Calculated properties

Q: What does rev-vdW-DF2//r2SCAN+rVV10 give for NH₃ on amorphous Ta₂O₅ with 4.7 OH/nm² (molecular adsorption, coverage 0.79 nm⁻²) (remark: not checked against measurements; one small patch, and a learned potential made the glass; the surface is metastable, as it has a lower form)?
A: The adsorption energy E_ads (negative = exothermic) is -1.01 eV.

Task: estimate the PBEsol ΔSCF on HSE06 geometries result for an O atom (bonded to 2 Si at 1.62 to 1.64 Å with an angle of 146°; 5.1 Å into the amorphous SiO2 from the interface) in a stack of structural model 2 of the SiO₂ film on Si₃N₄ (remark: atoms' shifts narrowly missed their lab check; one small model of the interface).
Answer: ΔEB(O 1s) referenced to the average line position inside the a-SiO₂ layer 0.15 eV, initial-state O 1s core-level shift with respect to the average line position inside the a-SiO₂ 0.17 eV and total minus initial-state O 1s core-level shift (both relative to the mean line inside the amorphous SiO₂) -0.02 eV

Q: What does HSE06-D3//r2SCAN+rVV10 give for AlMe3 adsorbed on hydroxylated MgO(111), with 13.1 bridging OH per nm² (molecular adsorption, coverage 1.09 nm⁻²) (remark: not checked against measurements; counts from the monomer, though the vapour can be largely dimers)?
A: The adsorption energy E_ads (negative = exothermic) is -1.87 eV.

Task: estimate the r2SCAN+rVV10 result for Y-doped polar orthorhombic ZrO₂ (Pca2₁) with Y on 6.25% of cation sites and charge-compensating vacancies on 1.56% of O sites ((001) film, in-plane biaxial strain +1%, a single quasi-random Zr₃₀Y₂O₆₃ configuration).
Answer: average dynamical charge of Y, Born (transverse) 3.98 e, average dynamical charge of Zr, Born (transverse) 5.34 e and average dynamical charge of O, Born (transverse) -2.67 e

Task: estimate the r2SCAN meta-GGA result for InAs (F-43m) with O on 1.56% of the As sites (2.8×10²⁰ cm⁻³) (periodic array of neutral dopants, at the undoped r2SCAN+rVV10 lattice, no spin-orbit coupling) (remark: not checked against measurements; its carriers are neither clearly free nor bound).
Answer: folding-corrected conduction band slope dE/dk relative to the undoped band's, at the energy one electron per dopant would fill up to 0.72, unfolded CB spectral weight at EF assuming 1 e⁻ per dopant 79 %, O character of the CB (at EF for 1 e⁻ per dopant) 1.2 % and host CB weight on the substitution site before doping (at EF for one electron per dopant) 0.6 %

Task: estimate the HSE06 hybrid DFT result for interstitial O next to interstitial O in HfZrO4 [Pc] (polar orthorhombic phase, Hf and Zr in alternate (001) planes, charge +1, spin 1/2, about C1 symmetry, nucleus: O with 1 O at 1.32 Å, 1 Zr at 2.18 Å and 1 Hf at 2.19 Å, part of the defect and with the most spin) (remark: this charge is never the stable one).
Answer: ¹⁷O principal hyperfine coupling constant (smallest in magnitude) 45.3 MHz, principal component of A(¹⁷O) with the second-largest magnitude 47.9 MHz, ¹⁷O principal hyperfine coupling constant (largest in magnitude) -236 MHz and core-polarization contribution to the ¹⁷O isotropic hyperfine coupling constant 79.2 MHz

Q: What does r2SCAN molecular dynamics give for one impact of a neutral 8 eV He atom on clean (100)-oriented tungsten surface (perpendicular impact on a slab at 0 K, lateral offsets of 1.16 and 1.63 Å from two uppermost W atoms, depth positive below the highest host atom and negative above) (remark: one trajectory, not a mean)?
A: The distance from the impinging particle to its closest neighbor after 23.8 fs of simulation time is 1.53 Å, the distance from the impinging particle to its closest neighbor after 28.3 fs of simulation time is 2.04 Å, the distance from the impinging particle to its closest neighbor after 32.1 fs of simulation time is 2.46 Å, the distance from the impinging particle to its closest neighbor after 35.7 fs of simulation time is 2.97 Å, the distance from the impinging particle to its closest neighbor after 39.2 fs of simulation time is 3.36 Å and the distance from the impinging particle to its closest neighbor after 42.7 fs of simulation time is 3.66 Å.

Task: estimate the r2SCAN on PBEsol geometries result for interstitial He at the 1/2⟨111⟩ 71° mixed dislocation in Mo [Im-3m] (Burgers vector 1/2⟨111⟩, line along ⟨111⟩, glide plane (110), one defect per 8.1 Å of line) (remark: this method missed its lab check in other metals).
Answer: defect–dislocation binding energy, positive for attraction 2.20 eV

Q: What does r2SCAN+rVV10 give for the etch step *HfF4 + *O + HF(g) + HF(g) → *HfF4-F + *O-H + HF(g) (HF splitting its H-F bond over HfF4 and O, with a second HF as the proton's relay) on a-HfO₂ with 6.7 F/nm² (1.19 nm² cell, Hf site starting with 1.96, 2.03 and 2.03 Å bonds to O and 2.16, 2.18, 2.25 and 2.43 Å bonds to F) (remark: not checked against measurements; a barrierless path may exist; a higher saddle may lie on the way; one patch of a glass that a learned potential made; one site of one small amorphous model; the saddle covers only a later part of the step; the saddle may be that of another motion; the surface is metastable, as it has a lower form)?
A: The energy barrier from the start of the reaction path is 0.58 eV and the apparent activation barrier relative to the separated reactants is -1.78 eV.

Task: estimate the r2SCAN meta-GGA result for a Ga atom (neighbours O at 1.82, 1.82, 1.84 and 1.91 Å; nearest metal Zn at 2.99 Å; 4.48 Å from the defect) at an O vacancy (charge +1; the missing O was bonded to 1 In and 3 Zn; nearest metals In at 1.8 Å, Zn at 2.2 Å, Zn at 2.4 Å, Zn at 2.5 Å and Ga at 3.5 Å) in amorphous InGaZnO4 (cooled at 270 K/ps) (remark: a learned potential made the glass; it may ionize in a larger cell; this form is never the stable one in HSE06).
Answer: spin-up minus spin-down s-electron count in the atomic PAW sphere 0.006 electrons, p-projected spin density integrated over the atomic PAW sphere 0.005 electrons and atomic d spin population ρd within the PAW radius 0.001 electrons

Q: What does GGA-PBEsol give for the band of the C-H stretch of CH3 bonded to N (the highest in wavenumber of 5 such; one mode per cell) at the reacting site after the step Hf(NMe2)4 → Hf(NMe2)3* + NMe2* on Ru(0001) with no preadsorbed species (simulation cell of 1.0 nm²) (remark: such values missed their lab check in r2SCAN+rVV10; the product may have lower forms)?
A: The harm. freq. is 3022 cm^-1.

Q: What does GGA-PBEsol give for w-Al₀.₇₅Sc₀.₂₅N:La with La at 16.7% of cation sites ((0001) film, in-plane biaxial strain 0%, a single quasi-random Al₂₈Sc₁₂La₈N₄₈ configuration) (remark: not checked against measurements)?
A: The static relative permittivity εr normal to c at constant strain is 13.44 and the static dielectric tensor component ε33 at fixed strain is 17.01.

Task: estimate the PBEsol + Boltzmann transport with a constant mean free path result for Zr₉Ni₁₁ [I4/m] (r2SCAN lattice parameters and atomic positions) (remark: the same calculation in r2SCAN missed its lab check).
Answer: apparent charge-carrier density from the modulus of the mean Hall constant at 295 K 1.60 ×10²² cm⁻³ and Hall-effect mobility at 295 K per nm of carrier mean free path 1.60 cm²/Vs

Task: estimate the LDA on r2SCAN+rVV10 geometries result for (0001)-oriented wurtzite Al₀.₆₇Sc₀.₃₃N between short-circuited aluminum-terminated IrAl(001) electrodes (single-domain ordered alloy film of 8 cation planes, less abundant cation in zigzag chains, atomically sharp contacts to CsCl-type IrAl strained to the film) (remark: the same calculation in r2SCAN+rVV10 missed its lab check; the electrode is strained by up to 5.7%; a band edge may be pinned at the Fermi level; includes any change in the interface's bonding).
Answer: switching-induced shift of the electron injection barrier (P away from minus toward the electrode) -1.10 eV

Task: estimate the rev-vdW-DF2 result for CH₃CHCH₂(a) → CH₃CHCH(a) + H(a) on the Ni(111) facet (remark: this method missed its lab check).
Answer: activation energy from the adsorbed reactant 0.55 eV and apparent activation barrier, referenced to the gas-phase reactant -0.56 eV

Task: estimate the harmonic transition-state theory on optB88-vdW//rev-vdW-DF2 result for the reaction Mo(NH3)(Cp)* → Mo(NH3)* + (Cp)* on Mo/N-terminated β-Mo2N(001) (remark: the same calculation in rev-vdW-DF2 missed its lab check on barriers; DFT didn't follow the whole path).
Answer: 200 °C forward rate constant, log10(k/s⁻¹) 4.4, 300 °C forward rate constant, log10(k/s⁻¹) 5.8, 400 °C forward rate constant, log10(k/s⁻¹) 6.8 and log10 of the reverse rate constant in s⁻¹ at 300 °C, per site at unit coverages 4.8